r²SCAN+rVV10 gives ZnIn₂TiO₆ (R3, #146) a shear modulus of 71 GPa and a Young's modulus of 190 GPa.